single oxygen vacancy near the interface between (100)-oriented orthorhombic Hf0.5Zr0.5O2 and the amorphous SiO2 beneath it, interface 2 + 5.7 Å into o-Hf0.5Zr0.5O2, 2 hafnium + 1 zirconium neighbours by HSE06 (remark: one site in one model; a metastable level; a nearby site is lower; a lower state of another sort isn't counted; this method missed its lab check) => transition level above valence band of orthorhombic Hf0.5Zr0.5O2 (+1/0) 3.99 eV, transition level below conduction band of orthorhombic Hf0.5Zr0.5O2 (+1/0) 1.58 eV, transition level above valence band of amorphous SiO2 (+1/0) 4.36 eV, transition level below conduction band of amorphous SiO2 (+1/0) 3.11 eV
single oxygen vacancy near the interface between (100)-oriented orthorhombic Hf0.5Zr0.5O2 and the amorphous Al2O3 beneath it, a-Al2O3 side, 0.0 Å from interface 1, local coordination 2 Al + 1 Hf + 1 Zr by HISS (remark: one site in one model; the glass itself may hold the carrier; the same calculation in HSE06 missed its lab check) => transition level above valence band of orthorhombic Hf0.5Zr0.5O2 (0/-1) 6.00 eV